Calculated properties

TASK run on oxygen interstitial close to the amorphous SiO2/amorphous InGaZnO4 interface, 0.4 Å into the amorphous InGaZnO4 from interface 2, bonded to 1 O + 1 Si at charge +1, bonded to 1 Si + 1 Zn at charge -2 (remark: one site in one model; shallow levels aren't counted; the defect moves or rebonds away from this site) finished: stable charge state at the VBM of amorphous InGaZnO4 = 0.00 e, equilibrium defect charge in the n-type limit, E_F = E_C of amorphous InGaZnO4 = -2 e
rev-vdW-DF2 run on Sb in place of one Ir atom in the top plane of the Ir(100) surface (remark: this method missed its lab check on pure metals; the real surface reconstructs, unlike this one) finished: substitutional impurity formation energy (μ_Sb set by gaseous SbH3 minus 3/2 H2, μ_Ir by bulk solid Ir) = -3.16 eV, solute segregation energy (zero at the corresponding site 3.8 Å deep, negative where this site is more stable) = -3.03 eV
r2SCAN run on amorphous In-Ga-Zn oxide (In:Ga:Zn = 10:1:1), In atom (bonded to 5 O; 2.71 Å from the defect) at interstitial H (charge +1; as a hydroxyl; nearest metals In at 2.6 Å, In at 2.7 Å, In at 2.7 Å, Ga at 2.9 Å and In at 3.0 Å) (remark: not checked against measurements; a learned potential made the glass; without the cell's charged background, about 0.2 eV higher per unit of positive charge; with the core hole its sign may differ) finished: initial-state chemical shift of the In 1s binding energy from its mean in the defect-free film = 0.26 eV, ΔE_B(In 1s, initial state) with respect to the same site in the defect-free cell = 0.20 eV
r²SCAN+rVV10//rev-vdW-DF2 run on hexagonal hafnium(III) iodide (HfI3) (P63/mcm) (remark: not checked against measurements; has imaginary modes) finished: formation free energy at 200 °C including harmonic vibrational contributions, with solid Hf and I2 gas at 1 bar as reference states = -1.003 eV per atom, formation free energy at 300 °C including harmonic vibrational contributions, with solid Hf and I2 gas at 1 bar as reference states = -0.945 eV per atom, formation free energy at 400 °C including harmonic vibrational contributions, with solid Hf and I2 gas at 1 bar as reference states = -0.888 eV per atom